| formula | space group | functional | magnetic moment [μB/atom] |
|---|---|---|---|
| HfTiCu | I4mm | r2SCAN+rVV10 | 0.0 |